Within PBE+D3(BJ), a free-standing 2D crystal of TaTiS<sub>2</sub>Se<sub>2</sub> in C2/m (1L) is found to have a mean distance to the nearest neighbour of 2.482 Å, a height between the outermost atoms of 3.286 Å, a lattice constant a of 3.406 Å and a lattice constant b of 5.922 Å.